DFT results

formula  system  method  ionization potential (IP) [eV]
orthorhombic CsAgCl2  (001) slab, slab thickness = 5.5 Å  DFT (PBEsol)  5.44